Computed values

We ran GGA-PBEsol on La2Se3 [R-3c] and found that its elastic constant C33 is 51.21 GPa, its elastic constant C44 is 14.57 GPa, its Poisson's ratio (Hill average) is 0.382, its longitudinal speed of sound in a polycrystal is 3.592 km/s, its transverse speed of sound in a polycrystal is 1.567 km/s and its elastic Debye temperature is 165.4 K. Measurements on La2Se3 (Th3P4-defect structure, I-43d) find a Debye temperature of 240 K.
When AuAgCl<sub>6</sub> [R-3] is calculated with GGA-PBEsol, the elastic constant C33 is 44.60 GPa, the elastic constant C44 is 13.69 GPa, the Poisson's ratio (Hill average) is 0.284, the longitudinal speed of sound in a polycrystal is 2.551 km/s, the transverse speed of sound in a polycrystal is 1.401 km/s and the elastic Debye temperature is 161.7 K.
When LiCaBN<sub>2</sub> [I-4m2] is calculated with N12, the elastic constant C33 is 101.4 GPa, the elastic constant C44 is 6.46 GPa, the Poisson's ratio (Hill average) is 0.405, the longitudinal speed of sound in a polycrystal is 6.801 km/s, the transverse speed of sound in a polycrystal is 2.715 km/s and the elastic Debye temperature is 365.6 K.
We ran LDA on Zr2Sn [I4/mcm] and found that its elastic constant C33 is 220.0 GPa, its elastic constant C44 is 98.41 GPa, its Poisson's ratio (Hill average) is 0.246, its longitudinal speed of sound in a polycrystal is 5.256 km/s, its transverse speed of sound in a polycrystal is 3.051 km/s and its elastic Debye temperature is 362.0 K.
We ran GGA-PBEsol on AgCuZnSiSe<sub>4</sub> [I-4] and found that its elastic constant C33 is 88.83 GPa, its elastic constant C44 is 31.34 GPa, its Poisson's ratio (Hill average) is 0.346, its longitudinal speed of sound in a polycrystal is 4.247 km/s, its transverse speed of sound in a polycrystal is 2.060 km/s and its elastic Debye temperature is 245.6 K.
We ran GGA-PBEsol on CsGaCdBr<sub>6</sub> [P312] and found that its elastic constant C33 is 17.12 GPa, its elastic constant C44 is 5.24 GPa, its Poisson's ratio (Hill average) is 0.338, its longitudinal speed of sound in a polycrystal is 2.347 km/s, its transverse speed of sound in a polycrystal is 1.162 km/s and its elastic Debye temperature is 117.0 K.
We ran optB88-vdW on CsLiGeF<sub>6</sub> [P312] and found that its elastic constant C33 is 57.54 GPa, its elastic constant C44 is 16.65 GPa, its Poisson's ratio (Hill average) is 0.315, its longitudinal speed of sound in a polycrystal is 3.803 km/s, its transverse speed of sound in a polycrystal is 1.976 km/s and its elastic Debye temperature is 257.2 K.
When Ag2HgZrTe4 [I-42m] is calculated with GGA-PBEsol, the elastic constant C33 is 52.83 GPa, the elastic constant C44 is 7.37 GPa, the Poisson's ratio (Hill average) is 0.433, the longitudinal speed of sound in a polycrystal is 2.916 km/s, the transverse speed of sound in a polycrystal is 1.005 km/s and the elastic Debye temperature is 106.4 K.
When AlW2Mo5 [I4/mmm] is calculated with HSE, the elastic constant C33 is 382.9 GPa, the elastic constant C44 is 114.2 GPa, the Poisson's ratio (Hill average) is 0.308, the longitudinal speed of sound in a polycrystal is 5.986 km/s, the transverse speed of sound in a polycrystal is 3.152 km/s and the elastic Debye temperature is 421.7 K.
When WPt<sub>5</sub> [R32] is calculated with GGA-PBEsol, the elastic constant C33 is 472.3 GPa, the elastic constant C44 is 74.11 GPa, the Drude plasma energy (mean over directions) is 3.393 eV, the Drude plasma energy (in the basal plane) is 3.498 eV, the Drude plasma energy (along c) is 3.171 eV and the resistivity times mean free path, ρλ (mean over directions) is 12.73 10⁻¹⁶ Ω m².
We ran GGA-PBEsol on Lu2YAlO6 [R-3] and found that its elastic constant C33 is 208.7 GPa, its elastic constant C44 is 51.48 GPa, its Poisson's ratio (Hill average) is 0.280, its longitudinal speed of sound in a polycrystal is 5.631 km/s, its transverse speed of sound in a polycrystal is 3.115 km/s and its elastic Debye temperature is 448.9 K.
We ran GGA-PBEsol on YAgGa<sub>2</sub>Al [I-4m2] and found that its elastic constant C33 is 185.8 GPa, its elastic constant C44 is 62.73 GPa, its Poisson's ratio (Hill average) is 0.251, its longitudinal speed of sound in a polycrystal is 5.059 km/s, its transverse speed of sound in a polycrystal is 2.917 km/s and its elastic Debye temperature is 364.6 K.
We ran r²SCAN on Zr<sub>3</sub>CuZn<sub>2</sub> [P4/mmm] and found that its elastic constant C33 is 136.0 GPa, its elastic constant C44 is 53.80 GPa, its Drude plasma energy (mean over directions) is 3.290 eV, its Drude plasma energy (in the basal plane) is 3.305 eV, its Drude plasma energy (along c) is 3.260 eV and its resistivity times mean free path, ρλ (mean over directions) is 14.45 10⁻¹⁶ Ω m².
We ran GGA-PBEsol on BaCaZn<sub>2</sub>Cd<sub>2</sub> [P-3m1] and found that its elastic constant C33 is 38.18 GPa, its elastic constant C44 is 3.20 GPa and its Poisson's ratio (Hill average) is 0.395.
When BaPbWO<sub>6</sub> [P312] is calculated with GGA-PBEsol, the elastic constant C33 is 74.71 GPa, the elastic constant C44 is 26.27 GPa, the Poisson's ratio (Hill average) is 0.344, the longitudinal speed of sound in a polycrystal is 4.002 km/s, the transverse speed of sound in a polycrystal is 1.953 km/s and the elastic Debye temperature is 257.6 K.
When LaHgSi [P6<sub>3</sub>/mmc] is calculated with HSE, the elastic constant C33 is 113.8 GPa, the elastic constant C44 is 54.59 GPa, the Poisson's ratio (Hill average) is 0.223, the longitudinal speed of sound in a polycrystal is 4.299 km/s, the transverse speed of sound in a polycrystal is 2.568 km/s and the elastic Debye temperature is 290.5 K.
When Sn<sub>2</sub>Ge<sub>5</sub>Pb [R3m] is calculated with GGA-PBEsol, the elastic constant C33 is 100.7 GPa, the elastic constant C44 is 23.82 GPa, the Poisson's ratio (Hill average) is 0.279, the longitudinal speed of sound in a polycrystal is 3.757 km/s, the transverse speed of sound in a polycrystal is 2.080 km/s and the elastic Debye temperature is 227.3 K.
We ran GGA-PBEsol on Ba3Zn2 [P-3m1] and found that its elastic constant C33 is 31.07 GPa, its elastic constant C44 is 10.19 GPa, its Drude plasma energy (mean over directions) is 3.230 eV, its Drude plasma energy (in the basal plane) is 3.400 eV, its Drude plasma energy (along c) is 2.858 eV and its resistivity times mean free path, ρλ (mean over directions) is 17.04 10⁻¹⁶ Ω m².
When CsAgF<sub>2</sub> [R-3m] is calculated with GGA-PBEsol, the elastic constant C33 is 40.28 GPa, the elastic constant C44 is 1.64 GPa, the Poisson's ratio (Hill average) is 0.421, the longitudinal speed of sound in a polycrystal is 2.161 km/s, the transverse speed of sound in a polycrystal is 0.798 km/s and the elastic Debye temperature is 87.44 K.
We ran GGA-PBEsol on Ti<sub>2</sub>FeH<sub>2</sub> [I4/mmm] and found that its elastic constant C33 is 306.5 GPa, its elastic constant C44 is 79.20 GPa, its Poisson's ratio (Hill average) is 0.298, its longitudinal speed of sound in a polycrystal is 7.269 km/s, its transverse speed of sound in a polycrystal is 3.901 km/s and its elastic Debye temperature is 619.6 K.
When LaZn2Al2 [P4/mmm] is calculated with WC, the elastic constant C33 is 155.9 GPa, the elastic constant C44 is 85.19 GPa, the Poisson's ratio (Hill average) is 0.182, the longitudinal speed of sound in a polycrystal is 5.671 km/s, the transverse speed of sound in a polycrystal is 3.535 km/s and the elastic Debye temperature is 432.2 K.
When NbTi<sub>3</sub>Ge<sub>2</sub> [I4mm] is calculated with GGA-PBEsol, the elastic constant C33 is 311.9 GPa, the elastic constant C44 is 70.02 GPa, the Poisson's ratio (Hill average) is 0.317, the longitudinal speed of sound in a polycrystal is 5.965 km/s, the transverse speed of sound in a polycrystal is 3.087 km/s and the elastic Debye temperature is 409.6 K.
We ran GGA-PBEsol on LiZnSbO<sub>4</sub> [I-4] and found that its elastic constant C33 is 96.24 GPa, its elastic constant C44 is 33.61 GPa and its Poisson's ratio (Hill average) is 0.360.
When V<sub>2</sub>Co [I4/mcm] is calculated with HSE, the elastic constant C33 is 417.9 GPa, the elastic constant C44 is 75.51 GPa, the Poisson's ratio (Hill average) is 0.398, the longitudinal speed of sound in a polycrystal is 6.460 km/s, the transverse speed of sound in a polycrystal is 2.662 km/s and the elastic Debye temperature is 389.9 K.